Relaxed structures from a DFT study of these cases:
- tricarbonyl(trimethylenemethane)ruthenium adsorbed on a full inhibitor layer of 1,3-diisopropylimidazol-2-ylidene (bound by IiPr → C9H15N2* + ½ H2; 1.7 per nm²) on bare TiN(100)
- the reaction Ru(tmm)(CO)3 → Ru(tmm)(CO)2* + CO* (Ru(tmm)(CO)3 = tricarbonyl(trimethylenemethane)ruthenium) at a full inhibitor layer of 1,3-diisopropylimidazol-2-ylidene (bound by IiPr → C9H15N2* + ½ H2; 1.7 per nm²) on bare TiN(100)
- the reaction [C9H15N2]* + Ru(tmm)(CO)3 → [C9H15N2]Ru(tmm)(CO)2* + CO (Ru(tmm)(CO)3 = tricarbonyl(trimethylenemethane)ruthenium) at a full inhibitor layer of 1,3-diisopropylimidazol-2-ylidene (bound by IiPr → C9H15N2* + ½ H2; 1.7 per nm²) on bare TiN(100)
- tricarbonyl(trimethylenemethane)ruthenium adsorbed on a full inhibitor layer of 1,3-diisopropylimidazol-2-ylidene (bound by IiPr → C9H15N2* + ½ H2; 1.7 per nm²), less one molecule per cell, on bare TiN(100)
- the reaction [C9H15N2]* + Ru(tmm)(CO)3 → [C9H15N2]Ru(tmm)(CO)2* + CO (Ru(tmm)(CO)3 = tricarbonyl(trimethylenemethane)ruthenium) at a full inhibitor layer of 1,3-diisopropylimidazol-2-ylidene (bound by IiPr → C9H15N2* + ½ H2; 1.7 per nm²), less one molecule per cell, on bare TiN(100)

They can include metastable forms and reference structures, such as a clean host or a free molecule. Learned potentials proposed many of the starting structures, and made any amorphous part.

A slab (C18H30N84Ti80), relaxed in r2SCAN+rVV10 with the first 80 atoms held:
212
Lattice="13.3585 0 0 0 13.3585 0 0 0 25" pbc="T T F"
N 0 0 6
N 6.679 0 6
Ti 4.676 0.668 6
Ti 11.355 0.668 6
N 2.672 1.336 6
N 9.351 1.336 6
Ti 0.668 2.004 6
Ti 7.347 2.004 6
N 5.343 2.672 6
N 12.023 2.672 6
Ti 3.34 3.34 6
Ti 10.019 3.34 6
N 1.336 4.008 6
N 8.015 4.008 6
Ti 6.011 4.676 6
Ti 12.691 4.676 6
N 4.008 5.343 6
N 10.687 5.343 6
Ti 2.004 6.011 6
Ti 8.683 6.011 6
N 0 6.679 6
N 6.679 6.679 6
Ti 4.676 7.347 6
Ti 11.355 7.347 6
N 2.672 8.015 6
N 9.351 8.015 6
Ti 0.668 8.683 6
Ti 7.347 8.683 6
N 5.343 9.351 6
N 12.023 9.351 6
Ti 3.34 10.019 6
Ti 10.019 10.019 6
N 1.336 10.687 6
N 8.015 10.687 6
Ti 6.011 11.355 6
Ti 12.691 11.355 6
N 4.008 12.023 6
N 10.687 12.023 6
Ti 2.004 12.691 6
Ti 8.683 12.691 6
Ti 0 0 8.112
Ti 6.679 0 8.112
N 4.676 0.668 8.112
N 11.355 0.668 8.112
Ti 2.672 1.336 8.112
Ti 9.351 1.336 8.112
N 0.668 2.004 8.112
N 7.347 2.004 8.112
Ti 5.343 2.672 8.112
Ti 12.023 2.672 8.112
N 3.34 3.34 8.112
N 10.019 3.34 8.112
Ti 1.336 4.008 8.112
Ti 8.015 4.008 8.112
N 6.011 4.676 8.112
N 12.691 4.676 8.112
Ti 4.008 5.343 8.112
Ti 10.687 5.343 8.112
N 2.004 6.011 8.112
N 8.683 6.011 8.112
Ti 0 6.679 8.112
Ti 6.679 6.679 8.112
N 4.676 7.347 8.112
N 11.355 7.347 8.112
Ti 2.672 8.015 8.112
Ti 9.351 8.015 8.112
N 0.668 8.683 8.112
N 7.347 8.683 8.112
Ti 5.343 9.351 8.112
Ti 12.023 9.351 8.112
N 3.34 10.019 8.112
N 10.019 10.019 8.112
Ti 1.336 10.687 8.112
Ti 8.015 10.687 8.112
N 6.011 11.355 8.112
N 12.691 11.355 8.112
Ti 4.008 12.023 8.112
Ti 10.687 12.023 8.112
N 2.004 12.691 8.112
N 8.683 12.691 8.112
Ti 4.665 0.64 10.225
Ti 11.344 0.645 10.222
N 2.67 1.333 10.24
N 9.348 1.331 10.241
Ti 0.667 2.008 10.218
Ti 7.346 2.005 10.222
N 5.342 2.665 10.24
N 12.021 2.666 10.239
Ti 3.341 3.334 10.22
Ti 10.02 3.334 10.22
N 1.337 4.008 10.238
N 8.016 4.006 10.238
Ti 6.013 4.68 10.221
Ti 12.691 4.679 10.22
N 4.009 5.348 10.239
N 10.689 5.349 10.24
Ti 2.004 6.011 10.224
Ti 8.684 6.008 10.219
N 0.002 6.682 10.231
N 6.682 6.684 10.227
Ti 4.685 7.371 10.23
Ti 11.366 7.373 10.233
N 2.669 8.023 10.242
N 9.348 8.021 10.244
Ti 0.645 8.694 10.231
Ti 7.325 8.698 10.24
N 5.346 9.353 10.242
N 12.025 9.353 10.244
Ti 3.375 10.032 10.24
Ti 10.053 10.031 10.232
N 1.334 10.688 10.245
N 8.014 10.687 10.248
Ti 5.976 11.345 10.24
Ti 12.652 11.344 10.235
N 10.683 12.022 10.246
Ti 2.029 12.68 10.226
Ti 8.704 12.677 10.233
N 0.003 13.353 10.243
N 6.682 13.352 10.242
N 4.007 12.021 10.25
Ti 6.671 0.009 12.232
Ti 13.352 0.009 12.226
Ti 2.671 1.334 12.229
Ti 9.352 1.334 12.233
Ti 5.345 2.679 12.227
Ti 12.025 2.679 12.228
Ti 1.337 4.005 12.232
Ti 8.017 4.004 12.23
Ti 4.006 5.34 12.227
Ti 10.686 5.342 12.229
Ti 0 6.672 12.22
Ti 6.686 6.674 12.217
Ti 2.67 8.011 12.23
Ti 9.352 8.006 12.228
Ti 1.335 10.697 12.229
Ti 8.018 10.689 12.243
N 10.006 10.007 12.33
N 12.704 11.379 12.35
N 4.675 0.677 12.361
N 11.359 0.676 12.366
N 0.668 2.004 12.394
N 7.345 2.005 12.394
N 3.342 3.339 12.392
N 10.02 3.338 12.39
N 6.011 4.676 12.391
N 12.69 4.674 12.39
N 2.003 6.011 12.398
N 8.684 6.008 12.392
N 4.668 7.335 12.367
N 11.351 7.335 12.388
N 0.678 8.685 12.355
N 7.362 8.678 12.384
Ti 5.343 9.358 12.393
Ti 12.015 9.358 12.398
N 3.315 10.016 12.359
N 6.028 11.369 12.356
Ti 4.016 12.002 12.445
Ti 10.688 12.011 12.429
N 1.996 12.694 12.36
N 8.677 12.699 12.368
H 6.147 7.278 14.3
H 13.297 7.562 14.405
C 5.171 9.543 14.63
C 12.085 9.732 14.639
H 9.073 10.197 14.69
C 10.58 11.775 14.704
C 4.13 11.89 14.739
H 8.415 11.851 14.821
H 10.018 0.478 14.918
H 4.778 0.588 14.932
H 2.057 8.806 14.899
H 6.115 12.783 14.884
H 2.339 13.08 14.953
C 9.231 11.19 15.129
H 2.035 11.353 15.082
H 11.73 0.204 15.224
H 2.178 7.069 15.261
N 4.621 10.589 15.303
N 11.614 10.853 15.256
C 2.749 12.145 15.341
C 5.096 12.956 15.258
C 6.173 7.369 15.387
C 0.185 7.849 15.43
H 8.157 8.216 15.38
C 10.731 13.139 15.367
H 4.344 6.243 15.6
H 8.11 6.459 15.606
C 1.693 8.004 15.55
N 5.512 8.653 15.611
N 12.856 9.128 15.593
H 5.82 5.269 15.663
C 7.617 7.399 15.862
C 5.372 6.216 15.968
H 0.078 5.832 16.167
H 11.898 6.707 16.239
H 9.157 11.073 16.224
C 12.977 6.8 16.375
H 2.754 12.23 16.44
H 5.164 12.972 16.358
H 10.507 13.133 16.446
C 12.095 10.938 16.548
H 1.996 8.245 16.572
C 4.631 10.349 16.665
C 12.885 9.858 16.76
H 7.674 7.537 16.944
C 5.189 9.133 16.862
H 5.351 6.248 17.06
H 11.847 11.747 17.209
H 13.176 7.054 17.419
H 4.253 11.054 17.382
H 0.1 9.563 17.621
H 5.379 8.581 17.767

A slab (C25H36N84O3RuTi80), relaxed in r2SCAN+rVV10 with the first 80 atoms held:
229
Lattice="13.3585 0 0 0 13.3585 0 0 0 27.5" pbc="T T F"
N 0 0 6
N 6.679 0 6
Ti 4.676 0.668 6
Ti 11.355 0.668 6
N 2.672 1.336 6
N 9.351 1.336 6
Ti 0.668 2.004 6
Ti 7.347 2.004 6
N 5.343 2.672 6
N 12.023 2.672 6
Ti 3.34 3.34 6
Ti 10.019 3.34 6
N 1.336 4.008 6
N 8.015 4.008 6
Ti 6.011 4.676 6
Ti 12.691 4.676 6
N 4.008 5.343 6
N 10.687 5.343 6
Ti 2.004 6.011 6
Ti 8.683 6.011 6
N 0 6.679 6
N 6.679 6.679 6
Ti 4.676 7.347 6
Ti 11.355 7.347 6
N 2.672 8.015 6
N 9.351 8.015 6
Ti 0.668 8.683 6
Ti 7.347 8.683 6
N 5.343 9.351 6
N 12.023 9.351 6
Ti 3.34 10.019 6
Ti 10.019 10.019 6
N 1.336 10.687 6
N 8.015 10.687 6
Ti 6.011 11.355 6
Ti 12.691 11.355 6
N 4.008 12.023 6
N 10.687 12.023 6
Ti 2.004 12.691 6
Ti 8.683 12.691 6
Ti 0 0 8.112
Ti 6.679 0 8.112
N 4.676 0.668 8.112
N 11.355 0.668 8.112
Ti 2.672 1.336 8.112
Ti 9.351 1.336 8.112
N 0.668 2.004 8.112
N 7.347 2.004 8.112
Ti 5.343 2.672 8.112
Ti 12.023 2.672 8.112
N 3.34 3.34 8.112
N 10.019 3.34 8.112
Ti 1.336 4.008 8.112
Ti 8.015 4.008 8.112
N 6.011 4.676 8.112
N 12.691 4.676 8.112
Ti 4.008 5.343 8.112
Ti 10.687 5.343 8.112
N 2.004 6.011 8.112
N 8.683 6.011 8.112
Ti 0 6.679 8.112
Ti 6.679 6.679 8.112
N 4.676 7.347 8.112
N 11.355 7.347 8.112
Ti 2.672 8.015 8.112
Ti 9.351 8.015 8.112
N 0.668 8.683 8.112
N 7.347 8.683 8.112
Ti 5.343 9.351 8.112
Ti 12.023 9.351 8.112
N 3.34 10.019 8.112
N 10.019 10.019 8.112
Ti 1.336 10.687 8.112
Ti 8.015 10.687 8.112
N 6.011 11.355 8.112
N 12.691 11.355 8.112
Ti 4.008 12.023 8.112
Ti 10.687 12.023 8.112
N 2.004 12.691 8.112
N 8.683 12.691 8.112
Ti 11.35 0.641 10.217
N 2.67 1.333 10.249
N 9.343 1.333 10.242
Ti 0.667 2.009 10.219
Ti 7.317 2.019 10.244
N 5.343 2.665 10.22
N 12.021 2.665 10.237
Ti 3.373 3.324 10.245
Ti 10.02 3.332 10.22
N 1.341 4.006 10.238
N 8.014 4.007 10.246
Ti 6.001 4.648 10.249
Ti 12.681 4.682 10.213
N 4.01 5.349 10.25
N 10.684 5.349 10.239
Ti 2.002 6.008 10.219
Ti 8.68 6.009 10.222
N 0.002 6.683 10.226
N 6.681 6.678 10.234
Ti 4.69 7.374 10.23
Ti 11.367 7.371 10.231
N 2.669 8.02 10.243
N 9.348 8.022 10.242
Ti 0.648 8.698 10.234
Ti 7.328 8.706 10.229
N 5.346 9.355 10.242
N 12.026 9.353 10.24
Ti 3.373 10.026 10.229
Ti 10.054 10.033 10.232
N 1.335 10.689 10.244
N 8.014 10.692 10.246
Ti 5.971 11.345 10.239
Ti 12.655 11.345 10.239
N 4.007 12.027 10.246
N 10.686 12.02 10.248
Ti 2.033 12.675 10.228
Ti 8.711 12.679 10.23
N 0.007 13.352 10.244
Ti 4.675 0.677 10.25
N 6.682 13.354 10.252
Ti 6.674 0.003 12.236
Ti 13.352 0.008 12.227
Ti 2.664 1.329 12.242
Ti 9.356 1.329 12.234
Ti 12.023 2.68 12.225
Ti 1.334 4.006 12.227
Ti 8.032 4.009 12.242
Ti 10.686 5.345 12.229
Ti 3.998 5.357 12.24
Ti 0.002 6.673 12.218
Ti 6.679 6.676 12.226
Ti 2.669 8.008 12.226
Ti 9.354 8.008 12.225
Ti 1.338 10.69 12.241
Ti 8.02 10.693 12.241
N 3.323 10.006 12.323
N 10.005 10.008 12.331
N 4.67 0.646 12.358
N 11.363 0.673 12.359
N 0.663 2.005 12.391
N 7.386 1.991 12.358
Ti 5.334 2.698 12.401
N 10.025 3.337 12.383
N 3.289 3.355 12.35
N 6.024 4.716 12.37
N 12.686 4.675 12.385
N 2 6.012 12.394
N 8.686 6.015 12.395
N 4.67 7.342 12.379
N 11.349 7.335 12.376
N 0.682 8.68 12.367
N 7.362 8.689 12.36
Ti 12.018 9.349 12.393
Ti 5.332 9.36 12.401
N 6.024 11.376 12.358
N 12.706 11.372 12.356
Ti 4.009 12.014 12.445
Ti 10.702 12.001 12.443
N 1.997 12.698 12.361
N 8.681 12.698 12.367
H 13.131 7.402 14.33
C 5.237 2.875 14.449
H 6.823 7.64 14.358
C 12.019 9.614 14.624
C 5.316 9.67 14.635
H 2.215 10.321 14.642
H 9.001 10.322 14.732
C 3.863 11.761 14.706
C 10.644 11.753 14.715
H 1.711 12.022 14.839
H 8.493 12.028 14.812
H 3.478 0.512 14.918
H 10.37 0.523 14.928
H 7.495 1.322 14.867
H 8.053 3.732 14.884
C 2.466 11.282 15.115
C 9.243 11.31 15.147
H 12.023 0.003 15.233
H 4.687 6.664 15.156
H 5.149 0.086 15.26
H 1.885 8.198 15.345
N 11.57 10.722 15.273
N 4.815 10.762 15.276
C 13.184 7.538 15.412
C 6.582 7.659 15.425
C 4.115 13.108 15.377
C 10.972 13.088 15.373
O 5.144 3.066 15.602
H 6.03 5.581 15.587
H 1.67 6.456 15.601
N 12.642 8.883 15.596
N 5.977 8.98 15.61
H 11.262 6.605 15.7
H 12.639 5.497 15.835
C 5.586 6.562 15.767
C 7.817 1.261 15.905
C 8.366 3.626 15.921
H 8.386 6.606 15.855
C 1.276 7.444 15.85
H 8.553 8.366 15.997
C 12.284 6.502 16.07
C 7.89 7.519 16.187
H 2.383 11.122 16.201
H 9.15 11.225 16.243
H 7.904 0.273 16.338
H 8.9 4.466 16.348
C 8.611 2.317 16.435
H 3.874 13.12 16.451
H 10.753 13.118 16.452
C 5.165 10.743 16.614
C 11.915 10.675 16.61
H 5.305 6.616 16.821
C 12.592 9.521 16.815
C 5.895 9.622 16.825
H 1.382 7.588 16.928
Ru 6.741 2.747 17.192
H 12.275 6.619 17.156
H 7.727 7.432 17.263
H 4.878 11.516 17.304
H 11.659 11.453 17.305
H 13.039 9.117 17.707
H 6.36 9.241 17.717
C 8.735 2.283 17.875
C 5.788 1.498 18.23
C 6.412 4.241 18.287
H 8.828 1.318 18.36
H 9.244 3.102 18.371
O 5.294 0.684 18.879
O 6.325 5.155 18.985

A slab (C25H36N84O3RuTi80), relaxed in r2SCAN+rVV10 with the first 80 atoms held:
229
Lattice="13.3585 0 0 0 13.3585 0 0 0 27.5" pbc="T T F"
N 0 0 6
N 6.679 0 6
Ti 4.676 0.668 6
Ti 11.355 0.668 6
N 2.672 1.336 6
N 9.351 1.336 6
Ti 0.668 2.004 6
Ti 7.347 2.004 6
N 5.343 2.672 6
N 12.023 2.672 6
Ti 3.34 3.34 6
Ti 10.019 3.34 6
N 1.336 4.008 6
N 8.015 4.008 6
Ti 6.011 4.676 6
Ti 12.691 4.676 6
N 4.008 5.343 6
N 10.687 5.343 6
Ti 2.004 6.011 6
Ti 8.683 6.011 6
N 0 6.679 6
N 6.679 6.679 6
Ti 4.676 7.347 6
Ti 11.355 7.347 6
N 2.672 8.015 6
N 9.351 8.015 6
Ti 0.668 8.683 6
Ti 7.347 8.683 6
N 5.343 9.351 6
N 12.023 9.351 6
Ti 3.34 10.019 6
Ti 10.019 10.019 6
N 1.336 10.687 6
N 8.015 10.687 6
Ti 6.011 11.355 6
Ti 12.691 11.355 6
N 4.008 12.023 6
N 10.687 12.023 6
Ti 2.004 12.691 6
Ti 8.683 12.691 6
Ti 0 0 8.112
Ti 6.679 0 8.112
N 4.676 0.668 8.112
N 11.355 0.668 8.112
Ti 2.672 1.336 8.112
Ti 9.351 1.336 8.112
N 0.668 2.004 8.112
N 7.347 2.004 8.112
Ti 5.343 2.672 8.112
Ti 12.023 2.672 8.112
N 3.34 3.34 8.112
N 10.019 3.34 8.112
Ti 1.336 4.008 8.112
Ti 8.015 4.008 8.112
N 6.011 4.676 8.112
N 12.691 4.676 8.112
Ti 4.008 5.343 8.112
Ti 10.687 5.343 8.112
N 2.004 6.011 8.112
N 8.683 6.011 8.112
Ti 0 6.679 8.112
Ti 6.679 6.679 8.112
N 4.676 7.347 8.112
N 11.355 7.347 8.112
Ti 2.672 8.015 8.112
Ti 9.351 8.015 8.112
N 0.668 8.683 8.112
N 7.347 8.683 8.112
Ti 5.343 9.351 8.112
Ti 12.023 9.351 8.112
N 3.34 10.019 8.112
N 10.019 10.019 8.112
Ti 1.336 10.687 8.112
Ti 8.015 10.687 8.112
N 6.011 11.355 8.112
N 12.691 11.355 8.112
Ti 4.008 12.023 8.112
Ti 10.687 12.023 8.112
N 2.004 12.691 8.112
N 8.683 12.691 8.112
Ti 11.352 0.641 10.216
N 9.346 1.333 10.24
Ti 0.677 2.024 10.229
Ti 7.319 2.015 10.245
N 5.338 2.665 10.224
N 12.023 2.666 10.238
Ti 3.352 3.327 10.245
Ti 10.02 3.333 10.219
N 1.342 4.007 10.241
N 8.014 4.006 10.243
Ti 5.999 4.649 10.244
Ti 12.697 4.678 10.218
N 4.008 5.348 10.246
N 10.688 5.349 10.238
Ti 1.998 5.993 10.225
Ti 8.678 6.009 10.217
N 0.003 6.684 10.23
N 6.678 6.677 10.228
Ti 4.689 7.375 10.228
Ti 11.367 7.372 10.23
N 2.669 8.018 10.244
N 9.348 8.022 10.24
Ti 0.649 8.699 10.233
Ti 7.328 8.703 10.229
N 5.346 9.354 10.238
N 12.026 9.352 10.242
Ti 3.374 10.032 10.228
Ti 10.054 10.033 10.228
N 1.335 10.69 10.245
N 8.014 10.691 10.244
Ti 5.971 11.345 10.239
Ti 12.654 11.343 10.237
N 4.007 12.027 10.249
N 10.686 12.021 10.246
Ti 2.033 12.679 10.233
Ti 8.709 12.679 10.228
N 0.008 13.356 10.249
Ti 4.67 0.673 10.253
N 2.67 1.334 10.258
N 6.681 13.353 10.252
Ti 6.674 -0.001 12.237
Ti 13.35 0.006 12.233
Ti 9.358 1.331 12.231
Ti 12.026 2.68 12.226
Ti 8.027 4.012 12.236
Ti 4 5.347 12.235
Ti 10.686 5.345 12.225
Ti 6.679 6.673 12.218
Ti 13.355 6.677 12.221
Ti 2.674 8.011 12.225
Ti 9.352 8.006 12.222
Ti 1.338 10.694 12.242
Ti 8.019 10.689 12.241
Ti 2.667 1.335 12.264
Ti 1.331 4.019 12.306
N 3.323 10.006 12.33
N 10.005 10.005 12.316
N 4.67 0.647 12.36
N 11.361 0.673 12.363
N 0.658 1.998 12.37
N 7.383 1.993 12.362
Ti 5.348 2.682 12.366
N 10.024 3.339 12.385
N 3.323 3.351 12.358
N 6.019 4.707 12.373
N 12.675 4.682 12.361
N 2.005 6.028 12.374
N 8.686 6.012 12.393
N 4.671 7.338 12.37
N 11.349 7.337 12.378
N 0.68 8.686 12.362
N 7.364 8.683 12.361
Ti 5.346 9.352 12.39
Ti 12.013 9.355 12.398
N 6.026 11.37 12.363
N 12.703 11.375 12.356
Ti 10.687 12.004 12.437
N 1.998 12.695 12.361
N 8.68 12.697 12.358
Ti 4.017 12 12.459
H 6.694 7.497 14.314
H 0.054 7.585 14.345
C 5.775 2.662 14.467
O 1.294 4.037 14.521
C 5.302 9.569 14.621
C 12.001 9.66 14.627
H 8.948 10.195 14.628
H 2.102 10.536 14.716
C 3.931 11.732 14.72
C 10.513 11.723 14.692
H 8.347 11.873 14.778
H 9.97 0.426 14.927
H 1.843 12.293 14.868
H 3.905 0.526 14.959
C 9.136 11.178 15.083
H 11.686 0.137 15.215
H 4.604 6.474 15.237
C 2.49 11.468 15.16
H 5.502 13.173 15.19
C 1.736 3.277 15.312
N 4.742 10.611 15.29
N 11.501 10.758 15.264
H 11.352 6.671 15.378
C 6.498 7.499 15.39
C 13.271 7.653 15.427
C 4.432 13.018 15.373
C 10.688 13.081 15.362
O 6.299 2.655 15.487
H 5.99 5.402 15.513
N 5.854 8.795 15.603
N 12.675 8.981 15.601
H 12.725 5.583 15.675
H 1.944 8.351 15.738
C 5.554 6.369 15.767
H 8.336 6.478 15.8
H 1.73 6.588 15.792
H 8.486 8.245 15.823
C 12.31 6.569 15.893
C 7.842 7.406 16.094
C 1.285 7.546 16.072
H 9.037 11.042 16.172
H 2.39 11.35 16.25
H 10.48 13.073 16.443
H 4.269 13.057 16.461
C 11.866 10.752 16.596
C 1.092 0.913 16.73
Ru 2.377 2.281 16.712
C 4.935 10.475 16.652
H 5.355 6.379 16.841
C 12.605 9.638 16.81
O 0.261 0.121 16.872
C 5.635 9.335 16.851
H 12.137 6.643 16.97
H 7.729 7.393 17.18
H 1.226 7.579 17.162
H 4.91 3.491 17.321
H 3.62 4.804 17.265
H 11.605 11.543 17.273
H 4.569 11.191 17.364
C 3.878 3.775 17.485
H 13.093 9.281 17.7
H 5.993 8.878 17.756
H 1.416 4.425 18.22
H 4.419 1.355 18.527
C 3.114 3.085 18.474
C 1.71 3.408 18.45
C 3.4 1.702 18.664
H 1.033 2.856 19.091
H 2.779 1.127 19.339

A slab (C18H30N84Ti80), relaxed in r2SCAN+rVV10 with the first 80 atoms held:
212
Lattice="13.3585 0 0 0 13.3585 0 0 0 25" pbc="T T F"
N 0 0 6
N 6.679 0 6
Ti 4.676 0.668 6
Ti 11.355 0.668 6
N 2.672 1.336 6
N 9.351 1.336 6
Ti 0.668 2.004 6
Ti 7.347 2.004 6
N 5.343 2.672 6
N 12.023 2.672 6
Ti 3.34 3.34 6
Ti 10.019 3.34 6
N 1.336 4.008 6
N 8.015 4.008 6
Ti 6.011 4.676 6
Ti 12.691 4.676 6
N 4.008 5.343 6
N 10.687 5.343 6
Ti 2.004 6.011 6
Ti 8.683 6.011 6
N 0 6.679 6
N 6.679 6.679 6
Ti 4.676 7.347 6
Ti 11.355 7.347 6
N 2.672 8.015 6
N 9.351 8.015 6
Ti 0.668 8.683 6
Ti 7.347 8.683 6
N 5.343 9.351 6
N 12.023 9.351 6
Ti 3.34 10.019 6
Ti 10.019 10.019 6
N 1.336 10.687 6
N 8.015 10.687 6
Ti 6.011 11.355 6
Ti 12.691 11.355 6
N 4.008 12.023 6
N 10.687 12.023 6
Ti 2.004 12.691 6
Ti 8.683 12.691 6
Ti 0 0 8.112
Ti 6.679 0 8.112
N 4.676 0.668 8.112
N 11.355 0.668 8.112
Ti 2.672 1.336 8.112
Ti 9.351 1.336 8.112
N 0.668 2.004 8.112
N 7.347 2.004 8.112
Ti 5.343 2.672 8.112
Ti 12.023 2.672 8.112
N 3.34 3.34 8.112
N 10.019 3.34 8.112
Ti 1.336 4.008 8.112
Ti 8.015 4.008 8.112
N 6.011 4.676 8.112
N 12.691 4.676 8.112
Ti 4.008 5.343 8.112
Ti 10.687 5.343 8.112
N 2.004 6.011 8.112
N 8.683 6.011 8.112
Ti 0 6.679 8.112
Ti 6.679 6.679 8.112
N 4.676 7.347 8.112
N 11.355 7.347 8.112
Ti 2.672 8.015 8.112
Ti 9.351 8.015 8.112
N 0.668 8.683 8.112
N 7.347 8.683 8.112
Ti 5.343 9.351 8.112
Ti 12.023 9.351 8.112
N 3.34 10.019 8.112
N 10.019 10.019 8.112
Ti 1.336 10.687 8.112
Ti 8.015 10.687 8.112
N 6.011 11.355 8.112
N 12.691 11.355 8.112
Ti 4.008 12.023 8.112
Ti 10.687 12.023 8.112
N 2.004 12.691 8.112
N 8.683 12.691 8.112
Ti 4.666 0.646 10.225
Ti 11.345 0.644 10.221
N 2.669 1.331 10.238
N 9.35 1.331 10.241
Ti 0.667 2.01 10.221
Ti 7.346 2.008 10.221
N 5.343 2.665 10.238
N 12.021 2.666 10.239
Ti 3.342 3.334 10.22
Ti 10.02 3.334 10.22
N 1.335 4.008 10.238
N 8.017 4.008 10.237
Ti 6.011 4.677 10.222
Ti 12.689 4.68 10.22
N 10.687 5.35 10.24
N 4.009 5.35 10.237
Ti 2.002 6.007 10.223
Ti 8.682 6.009 10.221
N 0.002 6.684 10.231
N 6.682 6.685 10.23
Ti 4.688 7.374 10.23
Ti 11.366 7.372 10.233
N 2.67 8.022 10.245
N 9.348 8.022 10.244
Ti 0.647 8.697 10.235
Ti 7.326 8.7 10.235
N 5.346 9.354 10.242
N 12.025 9.353 10.243
Ti 3.374 10.032 10.233
Ti 10.054 10.032 10.232
N 1.334 10.688 10.244
N 8.014 10.689 10.245
Ti 5.975 11.343 10.241
Ti 12.654 11.343 10.238
N 4.006 12.02 10.249
N 10.685 12.021 10.248
Ti 2.03 12.676 10.228
Ti 8.708 12.677 10.229
N 0.004 13.352 10.244
N 6.683 13.351 10.244
Ti 6.672 0.008 12.227
Ti 13.35 0.008 12.226
Ti 2.672 1.333 12.227
Ti 9.353 1.334 12.232
Ti 5.346 2.68 12.229
Ti 12.024 2.679 12.227
Ti 1.338 4.007 12.232
Ti 8.02 4.007 12.229
Ti 4.006 5.343 12.225
Ti 10.687 5.343 12.228
Ti -0.001 6.673 12.221
Ti 6.678 6.671 12.219
Ti 2.675 8.009 12.227
Ti 9.351 8.006 12.226
Ti 1.338 10.693 12.237
Ti 8.018 10.691 12.24
N 3.32 10.01 12.338
N 10.003 10.008 12.328
N 4.679 0.675 12.364
N 11.36 0.676 12.368
N 0.668 2.004 12.392
N 7.347 2.005 12.392
N 3.341 3.338 12.389
N 10.02 3.338 12.39
N 6.011 4.676 12.39
N 12.689 4.675 12.391
N 2.005 6.011 12.399
N 8.683 6.01 12.397
N 4.671 7.334 12.377
N 11.35 7.335 12.385
N 0.681 8.683 12.365
N 7.362 8.682 12.372
Ti 5.34 9.358 12.393
Ti 12.013 9.358 12.396
N 6.024 11.375 12.365
N 12.704 11.377 12.356
Ti 4.013 12.003 12.441
Ti 10.689 12.009 12.433
N 1.997 12.7 12.358
N 8.677 12.701 12.363
H 6.639 7.534 14.328
H 0.097 7.627 14.338
C 5.271 9.611 14.632
C 12.027 9.681 14.634
H 8.963 10.268 14.671
H 2.083 10.566 14.721
C 3.905 11.78 14.725
C 10.557 11.76 14.709
H 8.397 11.954 14.813
H 10.111 0.491 14.936
H 1.808 12.315 14.879
H 3.819 0.566 14.953
C 9.173 11.248 15.12
H 11.803 0.119 15.244
H 4.547 6.533 15.224
C 2.467 11.496 15.168
H 5.431 13.267 15.207
N 4.73 10.67 15.297
N 11.53 10.776 15.275
H 11.402 6.696 15.367
C 6.445 7.535 15.404
C 13.315 7.685 15.42
C 4.366 13.081 15.381
C 10.782 13.11 15.382
H 5.919 5.444 15.5
H 12.772 5.608 15.648
N 5.817 8.837 15.618
N 12.71 9.004 15.605
H 1.981 8.402 15.727
C 5.487 6.411 15.767
H 8.281 6.503 15.801
H 1.791 6.641 15.773
H 8.434 8.268 15.846
C 12.361 6.593 15.881
C 7.788 7.428 16.108
C 1.332 7.588 16.061
H 9.083 11.12 16.212
H 2.378 11.368 16.259
H 4.192 13.115 16.469
H 10.556 13.11 16.461
C 11.9 10.767 16.607
C 4.936 10.541 16.66
H 5.274 6.413 16.839
C 12.644 9.656 16.816
C 5.622 9.393 16.863
H 12.19 6.654 16.959
H 7.677 7.403 17.195
H 1.28 7.615 17.152
H 11.619 11.544 17.293
H 4.591 11.27 17.37
H 13.134 9.296 17.704
H 5.985 8.941 17.769
